crystal, system, method, remark, Voronoi spin population of the atom [electrons]
4H-SiC, "Si-F pair (Si_C–F_i), 4H polytype, charge 0, spin 1/2, on the hexagonal site of C, about Cs symmetry, nucleus: Si with 1 F at 1.90 Å and 4 Si at 2.18 to 2.24 Å, part of the defect and with the most spin", PBEsol on HSE06 geometries, this charge is never the stable one, 0.212
baddeleyite-type HfO2, "Ba-Cu pair (Ba_Hf–Cu_i), charge +1, spin 1, about C1 symmetry, nucleus: Cu with 4 O at 1.90 to 1.93 Å and 2 Hf at 2.55 to 2.56 Å, part of the defect and with the most spin", DD-PBE0 on HSE06 geometries, -, 0.620